Computed values

delafossite CuLaO2 in R-3m, no. 166, copper vacancy defect | r²SCAN with HSE06 band edges (remark: further charges may be stable) | unpaired electrons (charge 0): 1 | unpaired electrons (charge -1): 0.00
HgP2 in P43212, no. 96, hydrogen interstitial | r²SCAN with HSE06 band edges | transition level above valence band (+1/-1): 1.18 eV | transition level below conduction band (+1/-1): 0.63 eV
HfxZr1−xSiO4 (x = 0.875) in I41/amd, no. 141, randomly mixed alloy | r²SCAN | mixing energy: 0.1 meV/atom | interaction parameter: 0.004 eV per shared site | density: 6.65 g/cm³ | volume above Vegard's law: 0.0 %
baddeleyite-type HfO2, nitrogen–hydrogen complex (N_i–H_i) | r²SCAN (remark: H_i–N_i(-2) can rearrange into a lower defect; the host may rearrange around H_i–N_i(-2); H_i–N_i can rearrange into a lower defect) | metastable transition level above valence band (-1/-2): 2.08 eV
Br2FTi in Immm, no. 71 | r²SCAN+U+rVV10 | net moment: 0.0 μB per atom
La2O7Si2 in C2/m, no. 12, substitutional nitrogen impurity at the oxygen site, site 2c at 0 0 0.5, in the growth that favours it most | r²SCAN with HSE06 band edges | formation energy with Fermi level in mid gap: 1.45 eV
CdCl3Rb in Pnma, no. 62, substitutional lithium impurity at the cadmium site | r²SCAN+rVV10 with HSE06 band edges | zero phonon line (electron capture at charge 0): 4.09 eV | relaxation energy (electron capture at charge 0): 1.79 eV | mean phonon energy (electron capture at charge 0): 29 meV | lower bound on the Huang Rhys factor (electron capture at charge 0): 61.7 | classical barrier to nonradiative capture (electron capture at charge 0): 0.73 eV | emission peak if radiative (electron capture at charge 0): 2.30 eV
FHfKS2 in P21/m, no. 11, substitutional aluminum impurity at the hafnium site | DD-RSH-CAM | transition level above valence band (+3/+1): 1.29 eV | transition level below conduction band (+3/+1): 2.41 eV | transition level above valence band (+1/-1): 1.57 eV | transition level below conduction band (+1/-1): 2.13 eV